Simulation summary

Calculations on TMGa adsorbed on the clean Re(0001) surface (intact molecule, surface coverage 0.95 nm^-2) with vdW-DF2 (remark: at best metastable, as a reacted form is lower in r2SCAN+rVV10) yield a shortest adsorbate–surface Ga–Re distance of 2.90 Å.